A (110) slab of zinc metatitanate in #2 (slab thickness = 11.7 Å) was studied in LDA, where its E_vac − E_CBM equals 3.36 eV.
The (010) surface of CaYCuTe3 in P21/m (8.4 Å film) was studied in LDA, where its E_vac − E_CBM equals 3.75 eV.
Within r2SCAN, a (110) slab of BaPdS2 in #63 (slab thickness = 11.3 Å) is found to have an E_vac − E_CBM of 2.80 eV.
A (100) slab of Sr2TiPtO6 in #87 (slab thickness = 8.2 Å) was studied in HSE06, where its E_vac − E_CBM equals 4.84 eV.